DFT results

Task: estimate the DFT-PBE result for γ-CuBr in F-43m (-1% biaxial strain in the (111) plane) (remark: doubtful).
Answer: strain along the (111) plane normal 0.842 %

Task: estimate the DFT-PBE result for ZnCuRh4O8 in #216 (-2.4% biaxial strain in the (111) plane) (remark: doubtful).
Answer: strain along the (111) plane normal 2.689 %

Q: What does DFT (LDA) give for B2 CuZr (-1.5% biaxial strain in the (111) plane) (remark: doubtful)?
A: The strain along the (111) plane normal is 1.557 %.